Simulation summary

Li2Be(CO3)2 (space group P1) by HSE06 => enthalpy of formation -1.93 eV per atom
Cs2HgPdCl6 (space group P4/mmm) by HSE06 => calculated smallest direct gap 1.09 eV